First-principles data

DFT (PBEsol) predicts that HfO₂ (polar orthorhombic, Pca2_1) co-doped with Al on 6.25% and Sc on 6.25% of cation sites, with charge-compensating vacancies on 3.12% of the O sublattice (stress-free, one quasi-random Hf28Al2Sc2O62 cell, uniform polarization reversal with the polar and spacer layers swapping roles) (remark: not checked against measurements) has a polarization reversal barrier of 43.1 meV per formula unit, a ΔE(reversed − initial), same dopant site occupancy of 30.1 meV per formula unit and a ferroelectric polarization Ps along c, half of the total reversal 2P_s of 42.5 μC cm⁻².

r²SCAN+rVV10 predicts that wurtzite AlN with Mg on 8.33% of the cation sites and O on 8.33% of the anion sites (stress-free, one quasi-random Al44Mg4N44O4 cell, uniform polarization reversal through the layered hexagonal structure) (remark: not checked against measurements) has a polarization reversal barrier of 185.5 meV per formula unit and a ΔE(reversed − initial), same dopant site occupancy of 0.7 meV per formula unit.